wurtzite GaN (P63mc), Ni on Ga's site, in its lowest form at each charge; hybrid DFT (HSE06) (remark: it may have changed its form; not checked against measurements); change in formation energy at -2% biaxial strain in the (001) plane (charge -1, Fermi level at the valence band top) -40 meV
monoclinic ZrO2 (P21/c), Pb on Zr's site, in its lowest form at each charge; hybrid DFT (HSE06) (remark: it may have changed its form; not checked against measurements); change in formation energy at -2% biaxial strain in the (001) plane (charge -2, Fermi level at the valence band top) 689 meV
monoclinic HfO2 (P21/c), Sn on Hf's site, in its lowest form at each charge; hybrid DFT (HSE06) (remark: it may have changed its form; not checked against measurements); change in formation energy at -2% biaxial strain in the (001) plane (charge -2, Fermi level at the valence band top) 526 meV
wurtzite aluminum nitride (P63mc, hexagonal), substitutional As impurity at the N site, lowest-energy configuration for each charge state; hybrid DFT (HSE06) (remark: the spin is unsure; it may have changed its form; not checked against measurements); change in formation energy at -2% biaxial strain in the (001) plane (charge +2, Fermi level at the valence band top) 288 meV